- α-Al2O3 in R-3c, No. 167, silver dopant on an aluminum site, charge +1, spin 1/2, about C1 symmetry, nucleus: O with 3 Al at 1.85 to 1.99 Å and 1 Ag at 2.12 Å, 2.12 Å from the atom with the most spin: r²SCAN on HSE06 geometries (remark: the sign means little, as η is near 1) oxygen-17 quadrupole coupling constant (QCC) -2.87 MHz
- h-BN in P63/mmc, O on N's site next to O on N's site, at the measured lattice, charge -1, spin 1/2, about C1 symmetry, nucleus: O with 2 B at 1.37 Å, part of the defect, 2.56 Å from the atom with the most spin: r²SCAN on HSE06 geometries (remark: the sign means little, as η is near 1) oxygen-17 quadrupole coupling constant (QCC) -5.27 MHz
- monoclinic ZrO2 in P21/c, Si on Zr's site next to Si on Zr's site, charge +1, spin 1/2, about C1 symmetry, nucleus: O with 4 Zr at 2.15 to 2.37 Å, 2.5 Å from the atom with the most spin: r²SCAN on HSE06 geometries oxygen-17 quadrupole coupling constant (QCC) -0.89 MHz, spin density integrated over the atom's Voronoi cell 0.047 electrons
- hexagonal La2O3 in P-3m1, Si on La's site, charge 0, spin 1/2, about Cs symmetry, nucleus: O with 4 La at 2.33 to 2.44 Å, 2.44 Å from the atom with the most spin, mean of 2 alike: r²SCAN on HSE06 geometries (remark: this charge is never the stable one; probably depends on the cell's size) oxygen-17 quadrupole coupling constant (QCC) 0.94 MHz, spin density integrated over the atom's Voronoi cell 0.074 electrons
- m-HfO2, pair made of an yttrium dopant on a hafnium site and a tin dopant on a hafnium site, charge +1, spin 1, about C1 symmetry, nucleus: O with 3 Hf at 2.05 to 2.21 Å, 2.59 Å from the atom with the most spin: r²SCAN on HSE06 geometries oxygen-17 quadrupole coupling constant (QCC) -2.42 MHz, spin density integrated over the atom's Voronoi cell 0.119 electrons
- rutile SnO2 in P42/mnm, Ir on Sn's site, charge +2, spin 1/2, about D2h symmetry, nucleus: O with 1 Ir at 1.87 Å and 2 Sn at 2.24 Å, 1.87 Å from the atom with the most spin, mean of 2 alike: r²SCAN on HSE06 geometries oxygen-17 quadrupole coupling constant (QCC) -3.24 MHz, spin density integrated over the atom's Voronoi cell 0.011 electrons
- c-In2O3, pair made of a nitrogen dopant on an oxygen site and a gallium dopant on an indium site, charge +2, spin 1/2, on the In site with 6 O at a mean 2.19 Å, about C1 symmetry, nucleus: O with 1 N at 1.36 Å and 2 In at 2.26 to 2.34 Å, 1.36 Å from the atom with the most spin: r²SCAN on HSE06 geometries oxygen-17 quadrupole coupling constant (QCC) -11.3 MHz, spin density integrated over the atom's Voronoi cell 0.212 electrons
- HfZrO4 in Pc, No. 7, pair made of a tungsten dopant on a hafnium site and an aluminum dopant on a hafnium site, polar orthorhombic phase, Hf and Zr in alternate (001) planes, charge -1, spin 1, about C1 symmetry, nucleus: O with 1 W at 2.09 Å, 2 Zr at 2.14 to 2.29 Å and 1 Hf at 2.25 Å, 2.09 Å from the atom with the most spin: r²SCAN on HSE06 geometries (remark: the sign means little, as η is near 1) oxygen-17 quadrupole coupling constant (QCC) 1.51 MHz
- HfSiO4 in I4_1/amd, No. 141, pair made of a fluorine dopant on an oxygen site and a boron dopant on a silicon site, charge -1, spin 1/2, about Cs symmetry, nucleus: O with 1 B at 1.44 Å and 2 Hf at 2.13 to 2.24 Å, 1.44 Å from the atom with the most spin: r²SCAN on HSE06 geometries (remark: this charge is never the stable one) oxygen-17 quadrupole coupling constant (QCC) -4.09 MHz, spin density integrated over the atom's Voronoi cell 0.041 electrons
- alpha-quartz SiO2, pair made of a zirconium dopant on a silicon site and a germanium dopant on a silicon site, charge -1, spin 1/2, about C1 symmetry, nucleus: O with 1 Si at 1.59 Å and 1 Ge at 1.81 Å, 1.81 Å from the atom with the most spin: r²SCAN on HSE06 geometries (remark: a lower, rearranged state exists) oxygen-17 quadrupole coupling constant (QCC) -5.12 MHz, spin density integrated over the atom's Voronoi cell 0.045 electrons
- rutile TiO2 in P4_2/mnm, No. 136, pair made of a hydrogen interstitial and a gallium dopant on a titanium site, charge -1, spin 1/2, about C1 symmetry, nucleus: O with 3 Ti at 1.87 to 2.04 Å, 2.04 Å from the atom with the most spin: HSE06 (remark: the sign means little, as η is near 1) oxygen-17 quadrupole coupling constant (QCC) 1.33 MHz, η_EFG 0.96
- sinoite (Si2N2O), manganese dopant on a silicon site, charge 0, spin 3/2, about C1 symmetry, nucleus: O with 1 Si at 1.62 Å and 1 Mn at 1.77 Å, 1.77 Å from the atom with the most spin: r²SCAN on HSE06 geometries oxygen-17 quadrupole coupling constant (QCC) -3.40 MHz, spin density integrated over the atom's Voronoi cell 0.098 electrons
- InGaZnO4 in P2/m, Tc on Ga's site, Ga and Zn ordered in rows, charge 0, spin 2, about Cs symmetry, nucleus: O with 2 Zn at 1.94 to 1.95 Å, 1 Ga at 2.02 Å and 1 Tc at 2.20 Å, 2.2 Å from the atom with the most spin: r²SCAN on HSE06 geometries oxygen-17 quadrupole coupling constant (QCC) 0.52 MHz, spin density integrated over the atom's Voronoi cell 0.161 electrons
- wurtzite ZnO in P6_3mc, No. 186, pair made of a silicon dopant on a zinc site and a copper dopant on a zinc site, charge +2, spin 1/2, about C1 symmetry, nucleus: O with 1 Cu at 1.89 Å and 3 Zn at 1.95 to 2.03 Å, 1.89 Å from the atom with the most spin: r²SCAN on HSE06 geometries oxygen-17 quadrupole coupling constant (QCC) -1.25 MHz, spin density integrated over the atom's Voronoi cell 0.080 electrons
- tetragonal SrTiO3, silver dopant on a titanium site, charge 0, spin 1/2, about C1 symmetry, nucleus: O with 1 Ti at 1.96 Å, 1 Ag at 1.99 Å and 3 Sr at 2.62 to 2.82 Å, 1.99 Å from the atom with the most spin: r²SCAN on HSE06 geometries (remark: this charge is never the stable one; some of the distortion may be the host's own) oxygen-17 quadrupole coupling constant (QCC) -7.50 MHz, spin density integrated over the atom's Voronoi cell 0.032 electrons
- α-quartz GeO2 in P3_121, No. 152, pair made of a hafnium dopant on a germanium site and an aluminum dopant on a germanium site, charge 0, spin 1/2, about C1 symmetry, nucleus: O with 1 Ge at 1.74 Å and 1 Al at 1.75 Å, 2.46 Å from the atom with the most spin: r²SCAN on HSE06 geometries (remark: HSE06, which gave the structure, may spread the hole too far; the sign means little, as η is near 1) oxygen-17 quadrupole coupling constant (QCC) 4.68 MHz
- MgO in Fm-3m, Na on Mg's site next to a vacancy of Mg, charge +1, spin 2, about C2v symmetry, nucleus: O with 5 Mg at 2.12 to 2.23 Å, 2.91 Å from the atom with the most spin, mean of 2 alike: r²SCAN on HSE06 geometries oxygen-17 quadrupole coupling constant (QCC) -10.6 MHz, spin density integrated over the atom's Voronoi cell 0.607 electrons
- β-Ga2O3 in C2/m, Ge on Ga's site next to interstitial O, charge 0, spin 1/2, on the Ga site with 4 O at a mean 1.84 Å, about C1 symmetry, nucleus: O with 1 Ge at 1.80 Å and 2 Ga at 1.92 to 1.94 Å, 2.47 Å from the atom with the most spin: r²SCAN on HSE06 geometries (remark: this charge is never the stable one) oxygen-17 quadrupole coupling constant (QCC) 6.28 MHz, spin density integrated over the atom's Voronoi cell 0.028 electrons
- cubic Y2O3 in Ia-3, Ni on Y's site, charge -2, spin 1/2, on the Y site with 6 O at a mean 2.28 Å, about C1 symmetry, nucleus: O with 1 Ni at 2.01 Å and 3 Y at 2.22 to 2.31 Å, 2.01 Å from the atom with the most spin: r²SCAN on HSE06 geometries oxygen-17 quadrupole coupling constant (QCC) -2.24 MHz, spin density integrated over the atom's Voronoi cell 0.011 electrons